Computed values

Ni$_2$PdPtSi$_2$ [P4mm] (superlattice, 1/1 stacking) was studied in mBEEF (remark: doubtful: it includes the strain energy of another functional's geometry), where its formation energy per atom equals -0.68 eV per atom. Ti$_3$Pd [Pm$\bar{3}$n] was studied in WC, where its mean density of states in a window of roughly ±0.4 eV centred on E$_F$ equals 1.367 states/eV per atom. Within r²SCAN, CuIrAl$_{10}$ [Pmmm] (superlattice, 1/1 stacking) is found to have a D$_{calc}$ of 4.820 g/cm3, a mean nearest-neighbor separation of 2.688 Å, an a-axis length of 2.843 Å, a lattice constant b of 5.582 Å, a unit-cell parameter c of 11.41 Å and an average distance from Ir to its 12 nearest neighbors of 2.667 Å. ordered Na$_{0.5}$Li$_{0.5}$TaO$_3$ [R3] (superlattice, 2/2 stacking) was studied in GGA-PBEsol (remark: doubtful), where its direction-averaged hole mass m$_h$ (harmonic mean) equals 2.793 m_e. Within SevenNet-0 (machine-learned potential), Mo$_2$NiPt [P2/m] (superlattice, 4/4 stacking) is found to have an average volume per atom of 14.4 Å³ per atom. YScAu$_2$Cd$_2$ [P4mm] (superlattice, 2/2 stacking) was studied in r²SCAN, where its average volume per atom equals 21.0 Å³ per atom. FePtNi$_2$ [I$\bar{4}$m2] was studied in SevenNet-0 (machine-learned potential), where its average volume per atom equals 12.5 Å³ per atom. Sc4Au2ZnAl [R-3m] was studied in HSE, where its formation energy per atom equals -0.64 eV per atom. CsRbCaMgSb$_2$ [Pm] (superlattice, 2/2 stacking) was studied in HSE, where its formation energy per atom equals -0.79 eV per atom. Within GGA-PBEsol, TiSnO4 [P2/c] (1 + 1 superlattice) is found to have an average volume per atom of 11.1 Å³ per atom. Within GGA-PBEsol, scheelite-type HfGeO$_4$ is found to have a median photon energy hν for optical transitions of 9.221 eV. GeZrO3 [R3m] was studied in RPA@r²SCAN, where its formation energy per atom equals -2.57 eV per atom. ordered Ba$_2$Zn$_{0.5}$Cd$_{0.5}$ [P4/mmm] (superlattice, 1/1 stacking) was studied in PBEsol+D3(BJ), where its mean density of states in a window of roughly ±0.4 eV centred on E$_F$ equals 1.023 states/eV per atom. Within TASK, PdPtSe$_4$ [P2$_1$/c] (superlattice, 1/1 stacking) is found to have a mean density of states in a window of roughly ±0.4 eV centred on E$_F$ of 0.558 states/eV per atom. Within PET-MAD-S 1.6 (machine-learned potential), ordered ZrSi$_{0.5}$Ge$_{0.5}$ [P2$_1$/c] (superlattice, 2/2 stacking) is found to have a formation energy per atom of -0.93 eV per atom. NbMoS$_4$ [R3m] (superlattice, 1/1 stacking) was studied in BEEF-vdW, where its average volume per atom equals 20.1 Å³ per atom. ordered HfZr$_{0.5}$Ti$_{0.5}$CSi [Pm] (superlattice, 1/1 stacking) was studied in SevenNet-l3i5 (machine-learned potential), where its formation energy per atom equals -0.86 eV per atom. ZrSnS2Se2 [Cm] was studied in r²SCAN+rVV10, where its mean density of states in a window of roughly ±0.4 eV centred on E$_F$ equals 0.153 states/eV per atom. Within HSE, MgZnSi [Pmmn] (superlattice, 2/2 stacking) is found to have a computed energy gap of 0.00 eV. Within r²SCAN+rVV10, HfZrFeNi [Amm2] is found to have an average volume per atom of 15.8 Å³ per atom. Within r²SCAN, Fe$_2$Pt$_2$NiAuCu$_2$ [P$\bar{4}$m2] (superlattice, 2/2 stacking) is found to have a D$_{calc}$ of 13.72 g/cm3, a mean nearest-neighbor separation of 2.607 Å, an a-axis length of 3.869 Å, a unit-cell parameter c of 14.30 Å, an average distance from Au to its 12 nearest neighbors of 2.710 Å and an average distance from Ni to its 12 nearest neighbors of 2.627 Å. Within GGA-PBEsol, SrCaPd$_2$Ga [P2] (superlattice, 2/2 stacking) is found to have a mean density of states in a window of roughly ±0.4 eV centred on E$_F$ of 0.473 states/eV per atom. Ba$_2$SrMgSe$_2$S$_2$ [Pm] (superlattice, 1/1 stacking) was studied in HSE, where its computed energy gap equals 2.78 eV. ordered In$_{0.5}$Ga$_{0.25}$Al$_{0.25}$Sb$_{0.5}$As$_{0.5}$ [Cm] (superlattice, 4/4 stacking) was studied in GGA-PBEsol, where its formation energy per atom equals -0.15 eV per atom.